monoclinic zirconium oxide, zirconium-site palladium (Pd_Zr), overall spin moment 1 μB when the defect charge is -3, 0 μB when it is -4 by HSE06 hybrid DFT (remark: it has rearranged away from the named sites; a lower electronic state was found; the carrier changes its orbital on the way; one vibration describes it poorly; such barriers missed their lab check, and real ones can be far lower) -> classical barrier to electron trapping by the defect in charge state -3, from configuration-coordinate curves 0.71 eV, activation barrier for capture of an electron at charge -3, Marcus model 0.16 eV